| Formula | Symmetry | System | Functional | 50% thermal conductivity accumulation frequency [cm^-1] | 90% thermal conductivity accumulation frequency [cm^-1] |
|---|---|---|---|---|---|
| zinc-blende cadmium(II) telluride | - | at a temperature of 300 K | r2SCAN+rVV10 | 26 | 56 |
| Co2(TeO3)F2 | Pnma, No. 62 | at a temperature of 600 K | r2SCAN+U | 54 | 200 |